Calculated properties

* CoFe$_{3}$, slab model of the (010) surface, parent-cubic {110} orientation, thickness of about 8 Å, with replacement of the outermost cobalt by manganese: LDA electron work function 4.75 eV
* VTa$_{4}$C$_{5}$ (space group Immm), (010) facet, d$_{slab}$ = 6.6 Å: PET-OMat-S (machine-learned potential) γ$_{surf}$ 1.20 J/m2